Within r2SCAN+rVV10 with HSE06 band edges, ZrSeS on Mo0.75W0.25Se2 is found to have a conduction-band edge of ZrSeS above that of Mo0.75W0.25Se2 of -1.06 eV.

a MoSeS/SbI3 van der Waals heterostructure was studied in r2SCAN+rVV10 with HSE06 band edges, where its conduction-band edge of MoSeS above that of SbI3 equals -0.314 eV.

a ZrS3/ZrS2 van der Waals heterostructure was studied in r2SCAN+rVV10 with HSE06 band edges, where its conduction-band edge of ZrS3 above that of ZrS2 equals 0.379 eV.

Within r2SCAN+rVV10 with HSE06 band edges, a MgI2/MgAl2S4 van der Waals heterostructure is found to have a conduction-band edge of MgI2 above that of MgAl2S4 of 0.424 eV.

HfS2 on HfNI was studied in r2SCAN+rVV10 with HSE06 band edges, where its conduction-band edge of HfS2 above that of HfNI equals -1.01 eV.

Within r2SCAN+rVV10 with HSE06 band edges, a MgI2/Mo0.5W0.5Te2 van der Waals heterostructure is found to have a conduction-band edge of MgI2 above that of Mo0.5W0.5Te2 of 1.08 eV.

a ScOBr/Mo0.5W0.5Te2 van der Waals heterostructure was studied in r2SCAN+rVV10 with HSE06 band edges, where its conduction-band edge of ScOBr above that of Mo0.5W0.5Te2 equals 0.296 eV.

Within r2SCAN+rVV10 with HSE06 band edges, a CaI2/In2Se3-tet van der Waals heterostructure is found to have a conduction-band edge of CaI2 above that of In2Se3-tet of 1.55 eV.

a MoTe2/Mo0.75W0.25S2 van der Waals heterostructure was studied in r2SCAN+rVV10 with HSE06 band edges, where its conduction-band edge of MoTe2 above that of Mo0.75W0.25S2 equals 0.310 eV.

Within r2SCAN+rVV10 with HSE06 band edges, CdBr2 on Bi2Se3 is found to have a conduction-band edge of CdBr2 above that of Bi2Se3 of 1.89 eV.

Within r2SCAN+rVV10 with HSE06 band edges, a PbO/PtTeS van der Waals heterostructure (remark: unreliable, as it has next to no gap) is found to have a conduction-band edge of PbO above that of PtTeS of 2.57 eV.

Within r2SCAN+rVV10 with HSE06 band edges, a ZrSeS/MoSSe van der Waals heterostructure is found to have a conduction-band edge of ZrSeS above that of MoSSe of -1.19 eV.